First-principles data

Calculations on the initial uptake of bis(ethylcyclopentadienyl)ruthenium after the inhibitor acetylacetone (enol) (100 Pa; a layer with a one-molecule gap in each cell wherever it stays) on bare Ru(0001) versus amorphous HfO2 with 6.7 OH per nm² (precursor at 10 Pa) with transition-state theory on optB88-vdW//r²SCAN+rVV10 (no better than guessing on published processes) (remark: r2SCAN+rVV10 missed its lab check on sticking probabilities; first steps on ideal surfaces, not a film's selectivity; one patch of a glass that a learned potential made; this approach missed its lab check on selectivity; uptake on HfO2 is rough; uptake on Ru(0001) may be too high) yield a log10 uptake rate on Ru(0001) minus log10 uptake rate on HfO₂ at 150 °C of 30.9, a log10 uptake rate on Ru(0001) minus log10 uptake rate on HfO₂ at 250 °C of 25.5 and a log10 uptake rate on Ru(0001) minus log10 uptake rate on HfO₂ at 350 °C of 21.5.